Simulation summary

| Formula | System | Method | Remark | Result |
|---|---|---|---|---|
| H-passivated Si(100)-(2×1), each dimer atom bonded to one H | reaction Si-H* + CoCp2 → Si-Co(C5H5)* + CpH (ligand exchange on a hydrogen-ended surface), 1.18 nm² cell | RPBE//r²SCAN+rVV10 | not checked against measurements | adsorption energy before reaction (negative if bound) 0.27 eV; reaction energy (from the separated reactants to the separated products, at the best site found) 0.82 eV; reaction energy (from the separated reactants to the adsorbed products, before desorption) 1.39 eV |
| (101) surface of α-cristobalite SiO$_2$ with a single-silanol density of 4.9 nm⁻² | etch step (*O)3Si(CF3) + H2O(g) → (*O)3Si(OH) + CHF3(g) (H2O replacing CF3), 1.63 nm² cell | r²SCAN+rVV10 | not checked against measurements | adsorption energy before reaction (negative if bound) -0.58 eV; reaction energy (from the separated reactants to the separated products) -1.50 eV; reaction energy (from the separated reactants to the adsorbed products, before desorption) -1.83 eV; desorption energy of the gaseous product 0.33 eV |